Calculated properties

crystal & space group & system & method & remark & result \\
\hline
polar Pca2₁ phase of Hf₀.₅Zr₀.₅O₂ with 3.12 cat.% Ba and compensating vacancies on 1.56% of O sites & - & +2% biaxial strain relative to the polar phase's (001) plane, lowest-energy orientation for this phase, one Zr₁₆Hf₁₅BaO₆₃ SQS cell & r2SCAN+rVV10 & not checked against measurements & shortest lattice parameter of the pseudocubic cell 4.991 Å; intermediate-length cell edge in the pseudocubic setting 5.143 Å; longest pseudocubic lattice constant 5.377 Å \\
Co diffusion along the Σ5 (310)[001] symmetric tilt grain boundary in fcc Ir & - & - & RPBE & the same calculation in r2SCAN missed its lab check & ΔE for moving the solute from its most stable bulk Ir site to the segregation site (negative = downhill) -0.14 eV \\
amorphous InGaO_x (In/Ga = 1/5) & - & O atom (bonded to 3 Ga; 3.05 Å from the defect) at an O vacancy holding one H (charge -1; as H on metal; the missing O was bonded to 3 Ga; nearest metals Ga at 1.8 Å, Ga at 1.8 Å, Ga at 2.0 Å, Ga at 3.3 Å and Ga at 3.6 Å) & r2SCAN & such values missed their lab check; a learned potential made the glass; metals trap two of the electrons, and in HSE06 such forms are almost never as stable as charge +1 & ¹⁷O quadrupole coupling constant (C_Q) 6.76 MHz; EFG asymmetry parameter η 0.18 \\
cubic Y₂O₃ & - & iron substituting for yttrium (Fe(Y)), Y site, CN = 6 (O), d_avg = 2.28 Å, M = 3 μB (q = +2), 4 μB (q = +1) & HISS & such values missed their lab check & E_rel (q = +2, from the q = +1 geometry) 1.03 eV; S (q = +2, from the q = +1 geometry) 23; effective phonon energy ħΩ in charge state +2, along the +2/+1 configuration coordinate 38 meV; E_rel (q = +1, from the q = +2 geometry) 1.34 eV; S (q = +1, from the q = +2 geometry) 34; effective phonon energy ħΩ in charge state +1, along the +2/+1 configuration coordinate 35 meV \\
monoclinic HfO₂ & - & silicon–silicon complex (Si(Hf)–Si(Hf)), overall spin moment 0 μB when the defect charge is 0, 1 μB when it is -1 & DD-r2SCAN & one charge is never the lowest (negative U); one vibration describes it poorly; such values missed their lab check & S (q = 0, from the q = -1 geometry) 52; effective phonon energy ħΩ in charge state 0, along the 0/-1 configuration coordinate 47 meV; effective phonon energy ħΩ in charge state -1, along the 0/-1 configuration coordinate 32 meV \\
clean GaAs (111)B substrate with the (2×2) surface structure & - & neutral S atom on As's site, periodic surface cell, 1.66 nm² & r2SCAN+rVV10 & this method missed its lab check; includes a rearrangement of the surface & E_seg, L5 → adatom position (negative if favorable) -0.01 eV; surface segregation energy from the fifth atomic layer to an adatom-bearing site (negative if favourable) -0.59 eV \\
beta-Ga₂O₃ & - & iron interstitial defect (Feᵢ), q = +3, S = 5/2, without phonon–carrier scattering, orientational average & PBEsol (partly with r2SCAN force constants) + T-matrix and Boltzmann transport & the same calculation in r2SCAN missed its lab check on dopants that give free carriers; the defect's scattering is probably a little low; leaves out scattering by the defect's spin or reorientation; rough, as a distortion around the defect is nearly unstable & lattice heat conductivity for 1 × 10¹⁷ defects per cubic centimetre at 300 K 17.0 W/mK; lattice component of the thermal conductivity at 300 K with 1 × 10¹⁸ defects per cm³ 16.8 W/mK; 300 K lattice thermal conductivity at a defect density of 1E19 cm-3 15.7 W/mK; κL at 300 K with 1 × 10²⁰ defects/cm³ 10.8 W/mK; κL at 300 K with 1 × 10²¹ defects/cm³ 5.11 W/mK \\
GaN & - & calcium–magnesium complex (Ca(Ga)–Mg(Ga)), charge -1, spin 1/2, about Cs symmetry, nucleus: Ga with 4 N at 1.93 to 1.95 Å, 4.65 Å from the atom with the most spin, mean of 2 alike & DD-PBE0 on HSE06 geometries & the isotropic part lacks core polarization & ⁶⁹Ga isotropic hyperfine coupling -1.02 MHz; ⁶⁹Ga anisotropic hyperfine parameter b (A∥ = a + 2b) 2.70 MHz \\
alpha-Al₂O₃ & - & chlorine–oxygen complex (Cl(O)–Oᵢ), spin-1/2 center with charge 0 and roughly C1 symmetry & DD-PBE0 on HSE06 geometries & this charge is never the stable one & total spin population on the Al atoms -0.02 electrons; total spin population on the Cl atoms 0.00 electrons; total spin population on the O atoms 1.02 electrons \\
an O vacancy with added F near the interface of Al2O3 on 4H-SiC(0001) & - & 0.8 Å into the amorphous Al2O3 from interface 1, the Si face, (0001), of 4H-SiC against Al2O3 & HSE06 & one site in one model; this method missed its lab check & isotropic hyperfine coupling constant A_iso of the 27Al nucleus with the most spin density, charge state 0 1044.2 MHz \\
ZrO₂(s) & P21/c & etch reaction ZrO2(s) + 4 CH3OH(g) → Zr(OCH3)4(g) + 2 H2O(g) & ωB97M-V//r2SCAN+rVV10 & only r2SCAN+rVV10 has a lab check's verdict & energy change of the overall reaction per etched atom 1.88 eV \\
rutile TiO2 & P42/mnm & Al on Ti's site next to F on O's site, charge +1, spin 1/2, about C1 symmetry, nucleus: O with 2 Ti at 1.90 to 1.99 Å and 1 Al at 1.92 Å, 2.67 Å from the atom with the most spin & r2SCAN on HSE06 geometries & in a test radical the isotropic part was over 25% off the all-electron value & ¹⁷O isotropic hyperfine coupling constant -6.85 MHz; anisotropic part b of the ¹⁷O hyperfine interaction (A∥ = a_iso + 2b) -5.59 MHz \\